[LAK on r²SCAN geometries] amorphous InGaZnO4, In atom (bonded to 5 O and 1 H; to 5 O without the defect; 1.79 Å from the defect) at interstitial H (charge -1; as H on metal; nearest metals In at 1.8 Å, In at 1.8 Å, Ga at 2.7 Å, Ga at 3.1 Å and In at 3.2 Å) (remark: such values missed their lab check, which had only other elements; a learned potential made the glass; usually not the lowest form at this charge): ¹¹⁵In quadrupolar coupling constant C_Q = -245 MHz
[LAK on r²SCAN geometries] amorphous In-Ga-Zn oxide (In:Ga:Zn = 4:2:3), In atom (bonded to 6 O; 3.59 Å from the defect) at interstitial H (charge -1; as H on metal; nearest metals In at 1.8 Å, In at 2.0 Å, Ga at 2.1 Å, In at 2.6 Å and In at 3.5 Å) (remark: such values missed their lab check, which had only other elements; a learned potential made the glass; usually not the lowest form at this charge): ¹¹⁵In quadrupolar coupling constant C_Q = 175 MHz
[HSE06 on r²SCAN geometries] a-InGaZnO (In:Ga:Zn = 2:1:1), In atom (bonded to 5 O at 2.06 to 2.17 Å), pristine structure from quench run 1 (remark: such values missed their lab check, which had only other elements; a learned potential made the glass): ¹¹⁵In quadrupolar coupling constant C_Q = -176 MHz
[LAK on r²SCAN geometries] a-InGaZnO (In:Ga:Zn = 4:1:1), In atom (bonded to 5 O; to 6 O without the defect; 3.84 Å from the defect) at an O vacancy holding one H (charge -1; as H on metal; the missing O was bonded to 2 In and 2 Ga; nearest metals Ga at 1.8 Å, Ga at 2.2 Å, In at 2.3 Å, In at 2.3 Å and Ga at 3.4 Å) (remark: such values missed their lab check, which had only other elements; a learned potential made the glass; the structure isn't a minimum in HSE06; it may ionize in a larger cell; metals trap two of the electrons, and in HSE06 such forms are almost never as stable as charge +1): ¹¹⁵In quadrupolar coupling constant C_Q = -230 MHz
[DFT (r2SCAN)] amorphous oxide of In and Ga in the atomic ratio 3:1, In atom (bonded to 6 O; 3.62 Å from the defect) at an O vacancy holding one H (charge +1; as H on metal; the missing O was bonded to 3 In and 1 Ga; nearest metals Ga at 1.8 Å, In at 2.3 Å, In at 2.4 Å, In at 2.8 Å and In at 3.7 Å) (remark: such values missed their lab check, which had only other elements; a learned potential made the glass): ¹¹⁵In quadrupolar coupling constant C_Q = 296 MHz, quadrupole asymmetry parameter η = 0.13
[HSE06 on r²SCAN geometries] In2O3 with an amorphous structure, In atom (bonded to 6 O; 3.66 Å from the defect) at interstitial H (charge +1; as a hydroxyl; nearest metals In at 2.5 Å, In at 2.6 Å, In at 2.7 Å, In at 2.8 Å and In at 3.0 Å) (remark: such values missed their lab check, which had only other elements; a learned potential made the glass; the sign means little, as η is near 1): ¹¹⁵In quadrupolar coupling constant C_Q = -170 MHz
[DFT (r2SCAN)] amorphous In-Ga oxide (In:Ga = 1:1), In atom (bonded to 5 O; to 6 O without the defect; 3.89 Å from the defect) at an O vacancy (charge 0; the missing O was bonded to 4 In; nearest metals In at 1.7 Å, In at 2.1 Å, In at 2.5 Å, In at 2.6 Å and Ga at 3.8 Å) (remark: such values missed their lab check, which had only other elements; a learned potential made the glass; includes a lasting rearrangement of the glass): ¹¹⁵In quadrupolar coupling constant C_Q = 351 MHz, quadrupole asymmetry parameter η = 0.54
[r²SCAN with semicore states] amorphous oxide of In and Zn in the atomic ratio 2:1, In atom (bonded to 6 O at 2.11 to 2.31 Å), pristine structure from quench run 1 (remark: such values missed their lab check, which had only other elements; a learned potential made the glass): ¹¹⁵In quadrupolar coupling constant C_Q = 248 MHz
[HSE06 on r²SCAN geometries] a-InGaZnO (In:Ga:Zn = 2:1:2), In atom (bonded to 5 O at 2.04 to 2.40 Å), pristine structure from quench run 4 (remark: such values missed their lab check, which had only other elements; a learned potential made the glass): ¹¹⁵In quadrupolar coupling constant C_Q = 273 MHz